Co/Si-terminated CoSi2(110) surface dosed with Co(acac)3 and then SiH3Cl during thermal ALD of CoSi2, doses: 10 Pa for 2 s then 100 Pa for 10 s, with 5 s purges, acac: acetylacetonate
functional: a mean-field microkinetic model on optB88-vdW//rev-vdW-DF2 (worse than guessing on published processes)
remark: this model missed its lab check; the model has no sink for the precursor's carbon, so any that stays limits growth; saturation is unsure, as dense layers rebuild the surface; no growth of CoSi2, with solid SiC favoured; that may be false, as this functional puts deposition too far uphill
net Co growth per cycle (100 °C): 0.00 atoms/nm²
net Si growth per cycle (100 °C): 0.00 atoms/nm²
net Co growth per cycle (200 °C): 0.00 atoms/nm²
net Si growth per cycle (200 °C): 0.00 atoms/nm²
net Co growth per cycle (300 °C): 0.00 atoms/nm²
net Si growth per cycle (300 °C): 0.00 atoms/nm²

thermal ALD of Co on Co(0001) from Co(CO)3(NO), then chd, doses: 10 Pa for 2 s then 100 Pa for 10 s, with 5 s purges, chd: 1,3-cyclohexadiene
functional: a mean-field microkinetic model on r2SCAN+rVV10//rev-vdW-DF2 (worse than guessing on published processes)
remark: this model missed its lab check; the model has no sink for the precursor's carbon, so any that stays limits growth; saturation is unsure, as dense layers rebuild the surface; no growth of Co, with solid CoN (which is unstable to its elements at 300 °C, and so stands for an impure film) favoured; that may be false, as this functional puts deposition too far uphill
net Co growth per cycle (100 °C): 0.00 atoms/nm²